Simulation summary

low-cristobalite SiO2(101) (single-silanol coverage: 4.9 nm⁻²), band of the Hf-N stretch of N bonded to two C and Hf (mixed with the rock of CH3 bonded to N; symmetric N-C stretch of CH3 bonded to N; one mode per cell) at the reacting site after the step O-Hf(C5H5)(NMe2)2* → O-HfH(C5H5)(NMe2)* + MeN=CH2 (earlier: HfCp(NMe2)3 binds at O-H and loses NMe2 as HNMe2), simulation cell of 1.6 nm² by PBEsol (remark: such values missed their lab check in r2SCAN+rVV10; the product may have lower forms) => harmonic vibrational frequency 527 1/cm
zircon (ZrSiO4), H-P pair (H_i–P_Si), charge 0, Cs symmetry, local vibrational mode: the 2nd highest of 5, a bend or wag of H across its bond to P by RPBE at r2SCAN's lattice => harmonic frequency 1457 1/cm
Si(110) with adsorbed H covering the rest of the surface, band of the antisymmetric Ga-Cl stretch of Cl bonded to Ga (one mode per cell) at the reacting site after the step GaCl3(g) → GaCl2* + Cl* (at two bonded surface atoms (bare Si and bare Si)), simulation cell of 1.3 nm² by r2SCAN+rVV10 (remark: the product may have lower forms) => harmonic vibrational frequency 410 1/cm, ν̃_harm with H replaced by ²H 410 1/cm
alpha-Al2O3 [R-3c], Si on Al's site next to interstitial O, charge +1, C1 symmetry, local vibrational mode: the highest of 2, an asymmetric O-O-Si stretch by RPBE at r2SCAN's lattice (remark: its lab check passed, but had no case like this) => harmonic frequency 1100 1/cm